Computed values

We ran r2SCAN+rVV10 on CoC4N2H4Cl2 (space group Cmmm) and found that its hole effective mass along the c axis is 7.3 mₑ.

We ran r²SCAN on VTa2Se4 (space group C2/m) and found that its E_f is -0.95 eV atom⁻¹.

We ran r²SCAN on HgRb4F7 (space group C2/m) and found that its CBM effective mass is 47.00 mₑ.

We ran r2SCAN+U on OsMnNa2O6 (space group I4/m) and found that its local magnetic moment on Mn is 3.29 μB and its local magnetic moment on Os is -0.20 μB.